Computed values

| Formula | Case | Method | Remark | Activation energy from the adsorbed reactant [eV] | Coverage-induced shift of the transition-state energy from its clean-surface value, both relative to the gas phase [eV] |
|---|---|---|---|---|---|
| the reaction (CH3)2NNH2* → CH3N(CH2)NH2* + H* on Ru(0001) precovered with 11.8 F per nm² | 1.02 nm² cell | rev-vdW-DF2 | this method missed its lab check on clean surfaces' barriers; the barrier may be too high, as the path starts above the reactants' lowest state | 0.84 | -0.11 |